Calculated properties

r2SCAN+rVV10 run on P42/nmc-phase HfO2 with 3.12% Sr cation substitution, charge-compensated by vacancies on 1.56% of O sites, plus uncompensated vacancies on another 3.12% of O sites, unstressed, disorder represented by a single Hf31SrO61 quasirandom cell (remark: the tetragonal cell is distorted, and is tetragonal only on average) finished: average Born effective charge of Sr = 2.69 e, average Born effective charge of Hf = 5.09 e, average Born effective charge of O = -2.63 e